Within DD-RSH-CAM with spin-orbit coupling, Be1 In2 Te4 (space group I-4, #82) is found to have a calculated bandgap energy of 1.6 eV.

Y2RhGe (space group Amm2) was studied in r2SCAN meta-GGA, where its calculated bandgap energy equals 0.0 eV.

CaC2-type barium dioxide was studied in HSE06 hybrid DFT, where its calculated bandgap energy equals 3.8 eV.

K1 Na2 O4 V1 (space group I-42m, #121) was studied in HSE06 hybrid DFT, where its calculated bandgap energy equals 5.5 eV.